First-principles data

| formula | space group | theory | result |
|---|---|---|---|
| Cr$_4$MnNb$_5$ | P4/mmm, #123 | r²SCAN + spin-orbit coupling | μ$_{orb}$ of Mn (spins ∥ a) 0.009 μB |
| BaMn2As2 | I4/mmm | r²SCAN + spin-orbit coupling | m$_{orb}$(Mn) for M ∥ c 0.017 μB; μ$_{orb}$ of Mn (spins ∥ a) 0.014 μB |
| FeMgRh$_2$ | P4/mmm, #123 | r²SCAN + spin-orbit coupling | m$_{orb}$(Fe) for M ∥ c 0.061 μB; m$_{orb}$(Rh) for M ∥ c 0.037 μB; μ$_{orb}$ of Fe (spins ∥ a) 0.059 μB; μ$_{orb}$ of Rh (spins ∥ a) 0.042 μB |
| MnRu3Al4 | I4/mmm | r²SCAN + spin-orbit coupling | μ$_{orb}$ of Mn (spins ∥ a) 0.031 μB; Mn orbital moment for magnetization along [0 1 0] 0.029 μB |
| AlFe$_4$Ir$_2$Si | P$\bar{4}$m2, #115 | r²SCAN + spin-orbit coupling | m$_{orb}$(Ir) for M ∥ c 0.025 μB; m$_{orb}$(Si) for M ∥ c -0.002 μB; μ$_{orb}$ of Ir (spins ∥ a) 0.027 μB; μ$_{orb}$ of Si (spins ∥ a) -0.003 μB |
| Al$_3$CrLa$_2$ | R$\bar{3}$m, #166 | r²SCAN + spin-orbit coupling | m$_{orb}$(La) for M ∥ c -0.013 μB; μ$_{orb}$ of La (spins ∥ a) -0.007 μB |
| Co$_2$FeNi | Cmme, #67 | r²SCAN + spin-orbit coupling | m$_{orb}$(Fe) for M ∥ c 0.054 μB; μ$_{orb}$ of Fe (spins ∥ b) 0.052 μB; μ$_{orb}$ of Ni (spins ∥ b) 0.045 μB |
| ScZrFeCo | F-43m | r²SCAN + spin-orbit coupling | m$_{orb}$(Fe) for M ∥ c 0.024 μB; μ$_{orb}$ of Fe (spins ∥ a) 0.027 μB |
| Fe$_3$GeSn | R$\bar{3}$m, #166 | r²SCAN + spin-orbit coupling | m$_{orb}$(Fe) for M ∥ c 0.057 μB; m$_{orb}$(Sn) for M ∥ c 0.005 μB; μ$_{orb}$ of Fe (spins ∥ a) 0.062 μB; μ$_{orb}$ of Sn (spins ∥ a) -0.001 μB |
| FeSbO2F2 | C2/c | r²SCAN + spin-orbit coupling | Fe orbital moment for magnetization along [401] 0.013 μB; Fe orbital moment for magnetization along [0.06 0 1] 0.017 μB |
| KTl2MnBr6 | P-1 | r²SCAN + spin-orbit coupling | Mn orbital moment for magnetization along [0.47 −0.11 1] 0.037 μB; Mn orbital moment for magnetization along [1 0.33 0.17] 0.027 μB |
| CoNiScZr | F$\bar{4}$3m, #216 | r²SCAN + spin-orbit coupling | m$_{orb}$(Sc) for M ∥ c -0.009 μB; m$_{orb}$(Ni) for M ∥ c 0.039 μB; μ$_{orb}$ of Sc (spins ∥ a) -0.010 μB; μ$_{orb}$ of Zr (spins ∥ a) 0.002 μB |